Relaxed structures from a DFT study of atomic H adsorbed on Ru/Si-terminated CsCl-type RuSi(110) precovered with 12.3 Si per nm²

They can include metastable forms and reference structures, such as a clean host or a free molecule. Learned potentials proposed many of the starting structures, and made any amorphous part.

A slab (HRu32Si44), relaxed in rev-vdW-DF2 with the first 32 atoms held:
77
Lattice="10.1525 0 0 -3.3842 9.5719 0 0 0 22.5" pbc="T T F"
Ru 0.846 1.196 6
Si 3.384 1.196 6
Ru 5.922 1.196 6
Si 8.46 1.196 6
Si 0 3.59 6
Ru 2.538 3.59 6
Si 5.076 3.59 6
Ru 7.614 3.59 6
Ru -0.846 5.982 6
Si 1.692 5.982 6
Ru 4.23 5.982 6
Si 6.768 5.982 6
Si -1.692 8.375 6
Ru 0.846 8.375 6
Si 3.384 8.375 6
Ru 5.922 8.375 6
Si 0 0 8.072
Ru 2.538 0 8.072
Si 5.076 0 8.072
Ru 7.614 0 8.072
Ru -0.846 2.393 8.072
Si 1.692 2.393 8.072
Ru 4.23 2.393 8.072
Si 6.768 2.393 8.072
Si -1.692 4.786 8.072
Ru 0.846 4.786 8.072
Si 3.384 4.786 8.072
Ru 5.922 4.786 8.072
Ru -2.538 7.179 8.072
Si 0 7.179 8.072
Ru 2.538 7.179 8.072
Si 5.076 7.179 8.072
Ru 2.514 3.586 10.148
Si 5.099 3.625 10.142
Ru 7.661 3.552 10.125
Si 1.669 5.946 10.148
Ru -0.835 5.973 10.143
Ru 4.212 5.974 10.107
Si 6.82 6.02 10.12
Si 3.347 8.343 10.144
Ru 5.912 8.371 10.119
Ru 0.823 1.204 10.187
Si 3.411 1.233 10.177
Ru 5.94 1.182 10.164
Si 8.44 1.166 10.178
Si -0.018 3.574 10.18
Si -1.663 8.427 10.174
Ru 0.821 8.401 10.156
Ru 6.053 4.913 12.092
Si 5.083 7.127 12.141
Si 5.065 0.011 12.232
Si 1.732 2.439 12.184
Ru 4.33 2.541 12.202
Si 6.745 2.566 12.176
Si 3.372 4.817 12.195
Ru 2.46 7.076 12.177
Si -0.004 7.161 12.174
Ru -2.472 7.282 12.196
Si 6.703 9.498 12.162
Ru 2.587 0.138 12.3
Ru 9.155 2.184 12.345
Ru 0.74 4.689 12.272
Si 8.454 4.759 12.273
Ru 4.166 9.371 12.273
Si 7.594 1.262 14.183
Si 0.51 1.558 14.229
Si 3.952 7.815 14.24
Si 5.545 5.873 14.338
Si 5.235 1.877 14.459
Si 1.56 3.727 14.533
Si 4.04 3.914 14.464
Si 1.602 7.451 14.472
Si -1.886 8.957 14.466
Si 0.441 9.523 14.549
Si 0.07 5.579 14.563
Si -2.268 6.575 14.555
H 8.254 1.108 15.53

A slab (HRu32Si44), relaxed in rev-vdW-DF2 with the first 32 atoms held:
77
Lattice="10.1525 0 0 -3.3842 9.5719 0 0 0 22.5" pbc="T T F"
Ru 0.846 1.196 6
Si 3.384 1.196 6
Ru 5.922 1.196 6
Si 8.46 1.196 6
Si 0 3.59 6
Ru 2.538 3.59 6
Si 5.076 3.59 6
Ru 7.614 3.59 6
Ru -0.846 5.982 6
Si 1.692 5.982 6
Ru 4.23 5.982 6
Si 6.768 5.982 6
Si -1.692 8.375 6
Ru 0.846 8.375 6
Si 3.384 8.375 6
Ru 5.922 8.375 6
Si 0 0 8.072
Ru 2.538 0 8.072
Si 5.076 0 8.072
Ru 7.614 0 8.072
Ru -0.846 2.393 8.072
Si 1.692 2.393 8.072
Ru 4.23 2.393 8.072
Si 6.768 2.393 8.072
Si -1.692 4.786 8.072
Ru 0.846 4.786 8.072
Si 3.384 4.786 8.072
Ru 5.922 4.786 8.072
Ru -2.538 7.179 8.072
Si 0 7.179 8.072
Ru 2.538 7.179 8.072
Si 5.076 7.179 8.072
Ru 5.931 1.204 10.128
Si 8.451 1.178 10.139
Ru 7.639 3.583 10.12
Ru 4.22 5.96 10.133
Si 6.789 5.994 10.139
Ru 0.836 8.389 10.141
Si 3.358 8.351 10.114
Ru 5.915 8.377 10.098
Ru 0.865 1.19 10.163
Si 3.404 1.233 10.183
Si -0.016 3.575 10.213
Ru 2.506 3.603 10.188
Si 5.087 3.621 10.16
Ru -0.821 5.974 10.164
Si 1.688 5.969 10.166
Si -1.67 8.407 10.167
Si 5.065 7.162 12.096
Ru 9.228 2.247 12.23
Si 1.721 2.403 12.222
Ru 4.342 2.503 12.195
Si 6.787 2.469 12.2
Ru 6.042 4.843 12.189
Si 8.441 4.76 12.231
Ru 2.512 7.146 12.197
Si -0.019 7.171 12.201
Ru -2.543 7.272 12.168
Ru 4.187 9.477 12.175
Si 1.706 9.567 12.179
Si 6.762 9.556 12.181
Ru 2.617 0.071 12.282
Ru 0.756 4.737 12.339
Si 3.282 4.79 12.336
Si 4.1 8.019 14.238
Si 7.663 1.153 14.257
Si 4.551 4.256 14.338
Si 5.93 6.269 14.271
Si 3.914 0.174 14.547
Si -0.185 1.61 14.538
Si 5.383 2.056 14.463
Si 1.737 7.658 14.488
Si -1.826 9.429 14.511
Si 0.948 3.685 14.584
Si 0.132 5.892 14.582
Si -2.017 7.049 14.553
H 2.31 3.612 15.256

A slab (HRu32Si44), relaxed in rev-vdW-DF2 with the first 32 atoms held:
77
Lattice="10.1525 0 0 -3.3842 9.5719 0 0 0 22.5" pbc="T T F"
Ru 0.846 1.196 6
Si 3.384 1.196 6
Ru 5.922 1.196 6
Si 8.46 1.196 6
Si 0 3.59 6
Ru 2.538 3.59 6
Si 5.076 3.59 6
Ru 7.614 3.59 6
Ru -0.846 5.982 6
Si 1.692 5.982 6
Ru 4.23 5.982 6
Si 6.768 5.982 6
Si -1.692 8.375 6
Ru 0.846 8.375 6
Si 3.384 8.375 6
Ru 5.922 8.375 6
Si 0 0 8.072
Ru 2.538 0 8.072
Si 5.076 0 8.072
Ru 7.614 0 8.072
Ru -0.846 2.393 8.072
Si 1.692 2.393 8.072
Ru 4.23 2.393 8.072
Si 6.768 2.393 8.072
Si -1.692 4.786 8.072
Ru 0.846 4.786 8.072
Si 3.384 4.786 8.072
Ru 5.922 4.786 8.072
Ru -2.538 7.179 8.072
Si 0 7.179 8.072
Ru 2.538 7.179 8.072
Si 5.076 7.179 8.072
Ru 0.835 1.202 10.137
Si 3.409 1.23 10.15
Si 8.427 1.152 10.134
Ru 2.544 3.589 10.148
Ru 7.605 3.595 10.119
Si 6.797 6.009 10.127
Si -1.653 8.412 10.149
Ru 0.85 8.376 10.133
Ru 5.925 8.373 10.117
Ru 5.942 1.188 10.162
Si -0.031 3.546 10.157
Si 5.092 3.625 10.158
Si 1.657 5.938 10.158
Ru -0.855 5.989 10.162
Ru 4.227 5.982 10.153
Si 3.34 8.319 10.159
Si 5.091 0.029 12.179
Si 10.135 0.02 12.177
Ru 2.623 0.112 12.191
Ru 9.122 2.205 12.186
Si 1.708 2.369 12.197
Ru 4.329 2.511 12.222
Si 6.725 2.543 12.208
Ru 0.722 4.609 12.217
Si 8.482 4.691 12.206
Si 3.374 4.782 12.214
Ru 6.064 4.959 12.207
Ru 2.405 7.015 12.23
Si 5.185 7.183 12.157
Si -0.011 7.179 12.271
Ru -2.462 7.363 12.253
Ru 4.165 9.322 12.268
Si 7.587 1.259 14.18
Si 7.541 5.928 14.244
Si 3.761 7.675 14.203
Si -2.176 8.887 14.257
Si -0.182 1.38 14.421
Si 5.139 5.645 14.442
Si 5.092 1.676 14.494
Si 1.226 3.384 14.485
Si 3.743 3.629 14.5
Si -0.19 5.28 14.479
Si 1.261 7.162 14.509
Si 0.193 9.297 14.458
H 3.787 8.408 15.518

A slab (HRu32Si44), relaxed in rev-vdW-DF2 with the first 32 atoms held:
77
Lattice="10.1525 0 0 -3.3842 9.5719 0 0 0 22.5" pbc="T T F"
Ru 0.846 1.196 6
Si 3.384 1.196 6
Ru 5.922 1.196 6
Si 8.46 1.196 6
Si 0 3.59 6
Ru 2.538 3.59 6
Si 5.076 3.59 6
Ru 7.614 3.59 6
Ru -0.846 5.982 6
Si 1.692 5.982 6
Ru 4.23 5.982 6
Si 6.768 5.982 6
Si -1.692 8.375 6
Ru 0.846 8.375 6
Si 3.384 8.375 6
Ru 5.922 8.375 6
Si 0 0 8.072
Ru 2.538 0 8.072
Si 5.076 0 8.072
Ru 7.614 0 8.072
Ru -0.846 2.393 8.072
Si 1.692 2.393 8.072
Ru 4.23 2.393 8.072
Si 6.768 2.393 8.072
Si -1.692 4.786 8.072
Ru 0.846 4.786 8.072
Si 3.384 4.786 8.072
Ru 5.922 4.786 8.072
Ru -2.538 7.179 8.072
Si 0 7.179 8.072
Ru 2.538 7.179 8.072
Si 5.076 7.179 8.072
Ru 7.627 3.585 10.129
Ru -0.833 5.981 10.144
Ru 4.209 5.974 10.12
Si 6.804 6.006 10.138
Si 3.363 8.342 10.147
Ru 0.862 8.38 10.149
Ru 5.917 8.384 10.111
Ru 0.837 1.192 10.159
Si 3.413 1.228 10.172
Ru 5.936 1.199 10.175
Si 8.437 1.174 10.15
Si -0.039 3.564 10.192
Ru 2.507 3.574 10.153
Si 5.093 3.622 10.163
Si 1.673 5.948 10.155
Si -1.655 8.415 10.158
Ru 5.97 4.905 12.145
Si 5.155 7.194 12.116
Ru 2.617 0.078 12.241
Ru 9.162 2.219 12.247
Si 1.68 2.376 12.199
Ru 4.3 2.509 12.236
Si 6.739 2.549 12.227
Si 3.328 4.758 12.162
Ru 2.502 7.068 12.215
Si 0.022 7.162 12.177
Ru -2.49 7.269 12.176
Si 1.708 9.565 12.227
Si 6.76 9.557 12.19
Ru 0.727 4.688 12.274
Si 8.412 4.788 12.259
Ru 4.186 9.389 12.263
Si 4.747 5.685 14.141
Si 7.646 1.264 14.237
Si 3.908 7.956 14.32
Si -1.965 9.127 14.378
Si -0.139 1.494 14.502
Si 5.221 1.89 14.504
Si 1.167 3.533 14.516
Si 3.613 3.607 14.502
Si -2.049 6.734 14.499
Si 1.587 7.527 14.496
Si 0.396 9.568 14.524
Si 0.123 5.665 14.555
H 7.045 6.22 15.449

A slab (HRu32Si44), relaxed in rev-vdW-DF2 with the first 32 atoms held:
77
Lattice="10.1525 0 0 -3.3842 9.5719 0 0 0 22.5" pbc="T T F"
Ru 0.846 1.196 6
Si 3.384 1.196 6
Ru 5.922 1.196 6
Si 8.46 1.196 6
Si 0 3.59 6
Ru 2.538 3.59 6
Si 5.076 3.59 6
Ru 7.614 3.59 6
Ru -0.846 5.982 6
Si 1.692 5.982 6
Ru 4.23 5.982 6
Si 6.768 5.982 6
Si -1.692 8.375 6
Ru 0.846 8.375 6
Si 3.384 8.375 6
Ru 5.922 8.375 6
Si 0 0 8.072
Ru 2.538 0 8.072
Si 5.076 0 8.072
Ru 7.614 0 8.072
Ru -0.846 2.393 8.072
Si 1.692 2.393 8.072
Ru 4.23 2.393 8.072
Si 6.768 2.393 8.072
Si -1.692 4.786 8.072
Ru 0.846 4.786 8.072
Si 3.384 4.786 8.072
Ru 5.922 4.786 8.072
Ru -2.538 7.179 8.072
Si 0 7.179 8.072
Ru 2.538 7.179 8.072
Si 5.076 7.179 8.072
Ru 5.944 1.198 10.141
Si 8.439 1.176 10.146
Si 5.093 3.626 10.149
Ru 7.642 3.578 10.103
Ru -0.841 5.99 10.144
Ru 4.202 5.979 10.116
Si 6.803 6.014 10.117
Si 3.355 8.342 10.138
Ru 0.83 8.399 10.15
Ru 5.912 8.376 10.119
Ru 0.869 1.17 10.196
Si 3.406 1.231 10.201
Si -0.025 3.556 10.196
Ru 2.513 3.576 10.168
Si 1.67 5.938 10.165
Si -1.661 8.406 10.159
Si 5.112 0.028 12.144
Ru 6.041 4.914 12.101
Ru 9.17 2.227 12.237
Si 1.713 2.368 12.249
Ru 4.351 2.525 12.203
Si 6.763 2.545 12.219
Si 3.359 4.805 12.223
Si 8.445 4.766 12.235
Si 0.002 7.146 12.2
Ru 2.46 7.092 12.205
Si 5.08 7.134 12.15
Ru -2.48 7.311 12.195
Ru 4.162 9.393 12.25
Si 6.669 9.545 12.181
Ru 0.729 4.698 12.26
Ru 2.696 0.067 12.378
Si 7.667 1.248 14.238
Si -2.194 8.95 14.215
Si 3.976 7.839 14.259
Si 5.537 5.838 14.36
Si -0.112 1.502 14.48
Si 5.293 1.914 14.451
Si 1.369 3.542 14.528
Si 3.958 3.885 14.492
Si 0.086 5.582 14.549
Si 1.608 7.471 14.504
Si -2.267 6.569 14.551
Si 0.457 9.556 14.612
H 3.127 0.198 15.932
